First-principles data

compound  system  functional  remark  result
Cl-terminated Si(100)-(2×1) (one Cl per dimer atom)  etch step (*Si)2(*SiCl)SiCl + MeOH(g) → (*Si)2(*SiCl)Si(OCH3) + HCl(g) (MeOH replacing Cl), supercell cross-section 1.18 nm²  HSE06-D3(BJ)//r2SCAN+rVV10 with a ωB97M-V cluster correction  r2SCAN+rVV10 missed its lab check on barriers  activation barrier (from the adsorbed state) 0.57 eV; transition-state energy (relative to the separated reactants) 0.40 eV; reverse barrier (from the adsorbed products) 0.26 eV; overall barrier (largest rise from any state to a later one, desorption included) 0.57 eV
a-SiO2 (4.1 Si-CH3/nm²)  etch step (*O)3Si(CH3) + HF(g) + HF(g) → (*O)2SiF(CH3) + *OH + HF(g) (HF breaking the Si-O back bond, with a second HF as the proton's relay), Si center with bond distances of 1.62, 1.64 and 1.67 Å to O and 1.85 Å to C before reaction, 1.62 Å bond cleaved, 1.45 nm² simulation cell  HSE06-D3(BJ)//r2SCAN+rVV10  r2SCAN+rVV10 missed its lab check on barriers; may include the release of crowding strain; one patch of a glass that a learned potential made; one site of one small amorphous model  activation barrier (from the adsorbed state) 0.89 eV; transition-state energy (relative to the separated reactants) 0.05 eV; reverse barrier (from the adsorbed products) 0.47 eV